Computed values

compound  space group  method  remark  mixing energy relative to ZnSiN2 and MgSiN2 in the Pna21 structure [meV/atom]
ordered Mg0.5Zn0.5SiN2  No. 7  B3LYP  doubtful: it includes the strain energy of another functional's geometry  -5.535